First-principles data

Sc3NiZn2 (space group P-3m1), at 12 GPa | PET-MAD-S 1.6 (machine-learned potential) | volume 16 Å³/atom